With r2SCAN, we obtain for BaZn3Al2 in P6/mmm (spin-orbit: if heavy) an electrical resistivity of a square nanowire 8 nm wide at 300 K (r2SCAN, with any SOC correction) of 29.0 μΩ-cm. Calculations on LiScSi2 in Pnma (spin-orbit: if heavy) with r2SCAN yield an electrical resistivity of a square nanowire 8 nm wide at 300 K (r2SCAN, with any SOC correction) of 43.7 μΩ-cm. Calculations on AlTi3N4 in Pm-3m with r2SCAN yield an electrical resistivity of a square nanowire 8 nm wide at 300 K (r2SCAN, with any SOC correction) of 28.3 μΩ-cm, an electron transport relaxation time τtr at 300 K (Drude model, r2SCAN, incl. any SOC correction) of 5.1 fs, a r2SCAN Ziman electron-phonon resistivity at 77 K, SOC-corrected where applicable of 1.99 μΩ-cm, a r²SCAN intraband plasma frequency with spin-orbit coupling correction, if any of 6.72 eV, a temperature coefficient of the phonon-limited resistivity at 300 K (r2SCAN, with any spin-orbit correction) of 0.417 % per K and a r2SCAN electrical resistivity anisotropy ratio (max/min, including any SOC correction) of 1.00. Calculations on rocksalt LaO in Fm-3m with r2SCAN yield an electrical resistivity of a square nanowire 8 nm wide at 300 K (r2SCAN, with any SOC correction) of 40.9 μΩ-cm, an electron transport relaxation time τtr at 300 K (Drude model, r2SCAN, incl. any SOC correction) of 3.4 fs, a r2SCAN Ziman electron-phonon resistivity at 77 K, SOC-corrected where applicable of 5.29 μΩ-cm, a r²SCAN intraband plasma frequency with spin-orbit coupling correction, if any of 6.68 eV, a temperature coefficient of the phonon-limited resistivity at 300 K (r2SCAN, with any spin-orbit correction) of 0.365 % per K and a r2SCAN electrical resistivity anisotropy ratio (max/min, including any SOC correction) of 1.00. Calculations on BaCuGa in P63/mmc (spin-orbit: if heavy) with r2SCAN yield an electrical resistivity of a square nanowire 8 nm wide at 300 K (r2SCAN, with any SOC correction) of 48.9 μΩ-cm. With r2SCAN, we obtain for NaCl-type ScS (spin-orbit: if heavy) an electrical resistivity of a square nanowire 8 nm wide at 300 K (r2SCAN, with any SOC correction) of 38.2 μΩ-cm. With r2SCAN, we obtain for Ca in Im-3m an electrical resistivity of a square nanowire 8 nm wide at 300 K (r2SCAN, with any SOC correction) of 26.6 μΩ-cm, an electron transport relaxation time τtr at 300 K (Drude model, r2SCAN, incl. any SOC correction) of 22.7 fs, a r2SCAN Ziman electron-phonon resistivity at 77 K, SOC-corrected where applicable of 1.94 μΩ-cm, a r²SCAN intraband plasma frequency with spin-orbit coupling correction, if any of 4.88 eV, a temperature coefficient of the phonon-limited resistivity at 300 K (r2SCAN, with any spin-orbit correction) of 0.343 % per K and a r2SCAN electrical resistivity anisotropy ratio (max/min, including any SOC correction) of 1.00. With r2SCAN, we obtain for InNbS2 in P-6m2 an electrical resistivity of a square nanowire 8 nm wide at 300 K (r2SCAN, with any SOC correction) of 83.0 μΩ-cm, an electron transport relaxation time τtr at 300 K (Drude model, r2SCAN, incl. any SOC correction) of 7.0 fs, a r2SCAN Ziman electron-phonon resistivity at 77 K, SOC-corrected where applicable of 13.96 μΩ-cm, a Drude plasma frequency calculated with r2SCAN of 3.14 eV, a temperature coefficient of the phonon-limited resistivity at 300 K (r2SCAN, with any spin-orbit correction) of 0.358 % per K and a r2SCAN electrical resistivity anisotropy ratio (max/min, including any SOC correction) of 1.09. Calculations on ordered Sc1.5In0.5N in P63/mmc with r2SCAN yield an electrical resistivity of a square nanowire 8 nm wide at 300 K (r2SCAN, with any SOC correction) of 21.5 μΩ-cm, an electron transport relaxation time τtr at 300 K (Drude model, r2SCAN, incl. any SOC correction) of 16.3 fs, a r2SCAN Ziman electron-phonon resistivity at 77 K, SOC-corrected where applicable of 2.33 μΩ-cm, a r²SCAN intraband plasma frequency with spin-orbit coupling correction, if any of 4.11 eV, a temperature coefficient of the phonon-limited resistivity at 300 K of 0.405 % per K and a r2SCAN electrical resistivity anisotropy ratio (max/min, including any SOC correction) of 15.43. With r2SCAN, we obtain for Zr2InN in P63/mmc an electrical resistivity of a square nanowire 8 nm wide at 300 K (r2SCAN, with any SOC correction) of 47.8 μΩ-cm, an electron transport relaxation time τtr at 300 K (Drude model, r2SCAN, incl. any SOC correction) of 11.3 fs, a r2SCAN Ziman electron-phonon resistivity at 77 K, SOC-corrected where applicable of 3.95 μΩ-cm, a r²SCAN intraband plasma frequency with spin-orbit coupling correction, if any of 3.74 eV, a temperature coefficient of the phonon-limited resistivity at 300 K (r2SCAN, with any spin-orbit correction) of 0.393 % per K and an electrical resistivity anisotropy ratio (max/min) of 1.14. With r2SCAN, we obtain for MgNiSi2 in P21/m an electrical resistivity of a square nanowire 8 nm wide at 300 K (r2SCAN, with any SOC correction) of 18.3 μΩ-cm, an electron transport relaxation time τtr at 300 K (Drude model, r2SCAN, incl. any SOC correction) of 13.1 fs, a r2SCAN Ziman electron-phonon resistivity at 77 K, SOC-corrected where applicable of 1.53 μΩ-cm, a r²SCAN intraband plasma frequency with spin-orbit coupling correction, if any of 5.45 eV, a temperature coefficient of the phonon-limited resistivity at 300 K (r2SCAN, with any spin-orbit correction) of 0.392 % per K and a r2SCAN electrical resistivity anisotropy ratio (max/min, including any SOC correction) of 4.48. With r2SCAN, we obtain for L12 Cu3Al an electrical resistivity of a square nanowire 8 nm wide at 300 K (r2SCAN, with any SOC correction) of 12.7 μΩ-cm, an electron transport relaxation time τtr at 300 K (Drude model, r2SCAN, incl. any SOC correction) of 15.0 fs, a r2SCAN Ziman electron-phonon resistivity at 77 K, SOC-corrected where applicable of 0.61 μΩ-cm, a r²SCAN intraband plasma frequency with spin-orbit coupling correction, if any of 9.05 eV, a temperature coefficient of the phonon-limited resistivity at 300 K (r2SCAN, with any spin-orbit correction) of 0.366 % per K and a r2SCAN electrical resistivity anisotropy ratio (max/min, including any SOC correction) of 1.00. With r2SCAN, we obtain for ScTi4N5 in Immm an electrical resistivity of a square nanowire 8 nm wide at 300 K (r2SCAN, with any SOC correction) of 26.1 μΩ-cm, an electron transport relaxation time τtr at 300 K (Drude model, r2SCAN, incl. any SOC correction) of 5.6 fs, a r2SCAN Ziman electron-phonon resistivity at 77 K, SOC-corrected where applicable of 1.93 μΩ-cm, a r²SCAN intraband plasma frequency with spin-orbit coupling correction, if any of 6.08 eV, a temperature coefficient of the phonon-limited resistivity at 300 K (r2SCAN, with any spin-orbit correction) of 0.435 % per K and an electrical resistivity anisotropy ratio (max/min) of 1.34. With r2SCAN, we obtain for YZr3N4 in Cmmm (spin-orbit: if heavy) an electrical resistivity of a square nanowire 8 nm wide at 300 K (r2SCAN, with any SOC correction) of 26.4 μΩ-cm. With r2SCAN, we obtain for LiPd2In4 in P4/mmm an electrical resistivity of a square nanowire 8 nm wide at 300 K (r2SCAN, with any SOC correction) of 20.4 μΩ-cm, an electron transport relaxation time τtr at 300 K (Drude model, r2SCAN, incl. any SOC correction) of 11.7 fs, an electron-phonon resistivity at 77 K in the Ziman approximation of 1.52 μΩ-cm, a r²SCAN intraband plasma frequency with spin-orbit coupling correction, if any of 7.42 eV, a temperature coefficient of the phonon-limited resistivity at 300 K (r2SCAN, with any spin-orbit correction) of 0.349 % per K and a r2SCAN electrical resistivity anisotropy ratio (max/min, including any SOC correction) of 1.11. Calculations on SrZn5 in P6/mmm with r2SCAN yield an electrical resistivity of a square nanowire 8 nm wide at 300 K (r2SCAN, with any SOC correction) of 18.7 μΩ-cm, a Drude transport lifetime τtr at T = 300 K of 8.8 fs, a r2SCAN Ziman electron-phonon resistivity at 77 K, SOC-corrected where applicable of 2.89 μΩ-cm, a Drude plasma frequency calculated with r2SCAN of 6.05 eV, a temperature coefficient of the phonon-limited resistivity at 300 K (r2SCAN, with any spin-orbit correction) of 0.349 % per K and a r2SCAN electrical resistivity anisotropy ratio (max/min, including any SOC correction) of 1.62. Calculations on Mg2Ga5 in I4/mmm with r2SCAN yield an electrical resistivity of a square nanowire 8 nm wide at 300 K (r2SCAN, with any SOC correction) of 32.9 μΩ-cm, an electron transport relaxation time τtr at 300 K (Drude model, r2SCAN, incl. any SOC correction) of 12.2 fs, a r2SCAN Ziman electron-phonon resistivity at 77 K, SOC-corrected where applicable of 2.84 μΩ-cm, a r²SCAN intraband plasma frequency with spin-orbit coupling correction, if any of 4.90 eV, a temperature coefficient of the phonon-limited resistivity at 300 K (r2SCAN, with any spin-orbit correction) of 0.358 % per K and an electrical resistivity anisotropy ratio (max/min) of 2.12. With r2SCAN, we obtain for Sc2AsSe in P63/mmc an electrical resistivity of a square nanowire 8 nm wide at 300 K (r2SCAN, with any SOC correction) of 31.9 μΩ-cm, an electron transport relaxation time τtr at 300 K (Drude model, r2SCAN, incl. any SOC correction) of 14.1 fs, a r2SCAN Ziman electron-phonon resistivity at 77 K, SOC-corrected where applicable of 2.99 μΩ-cm, a r²SCAN intraband plasma frequency with spin-orbit coupling correction, if any of 3.61 eV, a temperature coefficient of the phonon-limited resistivity at 300 K (r2SCAN, with any spin-orbit correction) of 0.381 % per K and a r2SCAN electrical resistivity anisotropy ratio (max/min, including any SOC correction) of 3.86. With r2SCAN, we obtain for DyNi3Be2 in P6/mmm (spin-orbit: if heavy) an electrical resistivity of a square nanowire 8 nm wide at 300 K (r2SCAN, with any SOC correction) of 10.0 μΩ-cm. With r2SCAN, we obtain for O-phase Ti2NbAl an electrical resistivity of a square nanowire 8 nm wide at 300 K (r2SCAN, with any SOC correction) of 73.3 μΩ-cm, an electron transport relaxation time τtr at 300 K (Drude model, r2SCAN, incl. any SOC correction) of 9.3 fs, a r2SCAN Ziman electron-phonon resistivity at 77 K, SOC-corrected where applicable of 8.32 μΩ-cm, a r²SCAN intraband plasma frequency with spin-orbit coupling correction, if any of 2.82 eV, a temperature coefficient of the phonon-limited resistivity at 300 K of 0.376 % per K and a r2SCAN electrical resistivity anisotropy ratio (max/min, including any SOC correction) of 1.41. With r2SCAN, we obtain for YMg4Pd in Pmma an electrical resistivity of a square nanowire 8 nm wide at 300 K (r2SCAN, with any SOC correction) of 27.6 μΩ-cm, an electron transport relaxation time τtr at 300 K (Drude model, r2SCAN, incl. any SOC correction) of 13.4 fs, a r2SCAN Ziman electron-phonon resistivity at 77 K, SOC-corrected where applicable of 4.02 μΩ-cm, a r²SCAN intraband plasma frequency with spin-orbit coupling correction, if any of 3.99 eV, a temperature coefficient of the phonon-limited resistivity at 300 K (r2SCAN, with any spin-orbit correction) of 0.358 % per K and a r2SCAN electrical resistivity anisotropy ratio (max/min, including any SOC correction) of 2.36. With r2SCAN, we obtain for Na3Ba2Cu2 in R-3m (spin-orbit: if heavy) an electrical resistivity of a square nanowire 8 nm wide at 300 K (r2SCAN, with any SOC correction) of 65.1 μΩ-cm. Calculations on Ti3SiN2 in P63/mmc with r2SCAN yield an electrical resistivity of a square nanowire 8 nm wide at 300 K (r2SCAN, with any SOC correction) of 65.4 μΩ-cm, an electron transport relaxation time τtr at 300 K (Drude model, r2SCAN, incl. any SOC correction) of 9.2 fs, a r2SCAN Ziman electron-phonon resistivity at 77 K, SOC-corrected where applicable of 3.96 μΩ-cm, a r²SCAN intraband plasma frequency with spin-orbit coupling correction, if any of 3.17 eV, a temperature coefficient of the phonon-limited resistivity at 300 K (r2SCAN, with any spin-orbit correction) of 0.447 % per K and a r2SCAN electrical resistivity anisotropy ratio (max/min, including any SOC correction) of 1.24. Calculations on Pd5Ga3 in Pbam with r2SCAN yield an electrical resistivity of a square nanowire 8 nm wide at 300 K (r2SCAN, with any SOC correction) of 46.1 μΩ-cm, an electron transport relaxation time τtr at 300 K (Drude model, r2SCAN, incl. any SOC correction) of 10.3 fs, a r2SCAN Ziman electron-phonon resistivity at 77 K, SOC-corrected where applicable of 6.75 μΩ-cm, a r²SCAN intraband plasma frequency with spin-orbit coupling correction, if any of 3.72 eV, a temperature coefficient of the phonon-limited resistivity at 300 K (r2SCAN, with any spin-orbit correction) of 0.348 % per K and a r2SCAN electrical resistivity anisotropy ratio (max/min, including any SOC correction) of 1.29.